Simulation summary

- NaInS2 (space group R-3m), temperature: 300, mass of: Na, mass: 7.0: Boltzmann equation in r²SCAN, with Na's mass set to 7 relative coherence contribution to the lattice thermal conductivity at 300 K (BTE, r2SCAN, one element's mass changed) 7.22 %, 4-phonon to total scattering rate ratio τ_4ph⁻¹/τ_tot⁻¹ for heat-carrying modes with one element's mass rescaled (phonon BTE, r2SCAN, 300 K) 6.7 %, phonon MFP at 50% κL accumulation at 300 K from the r2SCAN BTE with the atomic mass of one element modified 10.4 nm, a-axis lattice thermal conductivity κ_lat at 300 K with mass substitution on one element (r2SCAN, phonon BTE) 3.73 W/(m·K), r2SCAN lattice thermal conductivity κ_lat in the b direction at 300 K from the Boltzmann transport equation with one element's mass altered 3.73 W/(m·K), κL along c at 300 K (r2SCAN BTE, mass of one atomic species changed) 1.95 W/(m·K)
- BeAu2SiTe4 (space group I-4), temperature: 300, mass of: Au, mass: 107.9: Boltzmann equation in r²SCAN+rVV10, with Au's mass set to 107.9 relative coherence contribution to the lattice thermal conductivity at 300 K (BTE, r2SCAN, one element's mass changed) 20.51 %, 4-phonon to total scattering rate ratio τ_4ph⁻¹/τ_tot⁻¹ for heat-carrying modes with one element's mass rescaled (phonon BTE, r2SCAN, 300 K) 29.5 %, phonon MFP at 50% κL accumulation at 300 K from the r2SCAN BTE with the atomic mass of one element modified 11.7 nm, a-axis lattice thermal conductivity κ_lat at 300 K with mass substitution on one element (r2SCAN, phonon BTE) 0.62 W/(m·K), r2SCAN lattice thermal conductivity κ_lat in the b direction at 300 K from the Boltzmann transport equation with one element's mass altered 0.62 W/(m·K), κL along c at 300 K (r2SCAN BTE, mass of one atomic species changed) 0.45 W/(m·K)
- spinel MgRh2O4, temperature: 300, mass of: Rh, mass: 24.3: Boltzmann equation in r²SCAN, with Rh's mass set to 24.3 relative coherence contribution to the lattice thermal conductivity at 300 K (BTE, r2SCAN, one element's mass changed) 1.38 %, 4-phonon to total scattering rate ratio τ_4ph⁻¹/τ_tot⁻¹ for heat-carrying modes with one element's mass rescaled (phonon BTE, r2SCAN, 300 K) 2.6 %, phonon MFP at 50% κL accumulation at 300 K from the r2SCAN BTE with the atomic mass of one element modified 128.9 nm, a-axis lattice thermal conductivity κ_lat at 300 K with mass substitution on one element (r2SCAN, phonon BTE) 54.61 W/(m·K), r2SCAN lattice thermal conductivity κ_lat in the b direction at 300 K from the Boltzmann transport equation with one element's mass altered 54.61 W/(m·K), κL along c at 300 K (r2SCAN BTE, mass of one atomic species changed) 54.61 W/(m·K)
- CuInSiS4 (space group I-4), temperature: 300, mass of: Cu, mass: 107.9: Boltzmann equation in r²SCAN+rVV10, with Cu's mass set to 107.9 relative coherence contribution to the lattice thermal conductivity at 300 K (BTE, r2SCAN, one element's mass changed) 1.27 %, 4-phonon to total scattering rate ratio τ_4ph⁻¹/τ_tot⁻¹ for heat-carrying modes with one element's mass rescaled (phonon BTE, r2SCAN, 300 K) 14.3 %, phonon MFP at 50% κL accumulation at 300 K from the r2SCAN BTE with the atomic mass of one element modified 131.7 nm, a-axis lattice thermal conductivity κ_lat at 300 K with mass substitution on one element (r2SCAN, phonon BTE) 5.29 W/(m·K), r2SCAN lattice thermal conductivity κ_lat in the b direction at 300 K from the Boltzmann transport equation with one element's mass altered 5.29 W/(m·K), κL along c at 300 K (r2SCAN BTE, mass of one atomic species changed) 7.12 W/(m·K)
- Mg2Ga2S5 (space group P-3m1), temperature: 300, mass of: Ga, mass: 115.0: Boltzmann equation in r²SCAN+rVV10, with Ga's mass set to 115 relative coherence contribution to the lattice thermal conductivity at 300 K (BTE, r2SCAN, one element's mass changed) 2.13 %, 4-phonon to total scattering rate ratio τ_4ph⁻¹/τ_tot⁻¹ for heat-carrying modes with one element's mass rescaled (phonon BTE, r2SCAN, 300 K) 6.9 %, phonon MFP at 50% κL accumulation at 300 K from the r2SCAN BTE with the atomic mass of one element modified 39.9 nm, a-axis lattice thermal conductivity κ_lat at 300 K with mass substitution on one element (r2SCAN, phonon BTE) 12.96 W/(m·K), r2SCAN lattice thermal conductivity κ_lat in the b direction at 300 K from the Boltzmann transport equation with one element's mass altered 12.96 W/(m·K), κL along c at 300 K (r2SCAN BTE, mass of one atomic species changed) 1.35 W/(m·K)
- Sr3Ge2O7 (space group I4/mmm), temperature: 300, mass of: Ge, mass: 47.9: Boltzmann equation in r²SCAN, with Ge's mass set to 47.9 relative coherence contribution to the lattice thermal conductivity at 300 K (BTE, r2SCAN, one element's mass changed) 6.59 %, 4-phonon to total scattering rate ratio τ_4ph⁻¹/τ_tot⁻¹ for heat-carrying modes with one element's mass rescaled (phonon BTE, r2SCAN, 300 K) 6.0 %, phonon MFP at 50% κL accumulation at 300 K from the r2SCAN BTE with the atomic mass of one element modified 30.2 nm, a-axis lattice thermal conductivity κ_lat at 300 K with mass substitution on one element (r2SCAN, phonon BTE) 9.64 W/(m·K), r2SCAN lattice thermal conductivity κ_lat in the b direction at 300 K from the Boltzmann transport equation with one element's mass altered 9.64 W/(m·K), κL along c at 300 K (r2SCAN BTE, mass of one atomic species changed) 5.39 W/(m·K)
- ordered ZnSe0.5S0.5 (space group P3m1), temperature: 300, mass of: Zn, mass: 112.4: Boltzmann equation in r²SCAN+rVV10, with Zn's mass set to 112.4 relative coherence contribution to the lattice thermal conductivity at 300 K (BTE, r2SCAN, one element's mass changed) 0.21 %, 4-phonon to total scattering rate ratio τ_4ph⁻¹/τ_tot⁻¹ for heat-carrying modes with one element's mass rescaled (phonon BTE, r2SCAN, 300 K) 24.6 %, phonon MFP at 50% κL accumulation at 300 K from the r2SCAN BTE with the atomic mass of one element modified 644.1 nm, a-axis lattice thermal conductivity κ_lat at 300 K with mass substitution on one element (r2SCAN, phonon BTE) 24.59 W/(m·K), r2SCAN lattice thermal conductivity κ_lat in the b direction at 300 K from the Boltzmann transport equation with one element's mass altered 24.59 W/(m·K), κL along c at 300 K (r2SCAN BTE, mass of one atomic species changed) 27.24 W/(m·K)
- Cd2SnSiP4 (space group I-4), temperature: 300, mass of: Si, mass: 72.6: Boltzmann equation in r²SCAN+rVV10, with Si's mass set to 72.6 relative coherence contribution to the lattice thermal conductivity at 300 K (BTE, r2SCAN, one element's mass changed) 0.00 %, 4-phonon to total scattering rate ratio τ_4ph⁻¹/τ_tot⁻¹ for heat-carrying modes with one element's mass rescaled (phonon BTE, r2SCAN, 300 K) 15.0 %, phonon MFP at 50% κL accumulation at 300 K from the r2SCAN BTE with the atomic mass of one element modified 326.3 nm, a-axis lattice thermal conductivity κ_lat at 300 K with mass substitution on one element (r2SCAN, phonon BTE) 14.06 W/(m·K), r2SCAN lattice thermal conductivity κ_lat in the b direction at 300 K from the Boltzmann transport equation with one element's mass altered 14.06 W/(m·K), κL along c at 300 K (r2SCAN BTE, mass of one atomic species changed) 12.32 W/(m·K)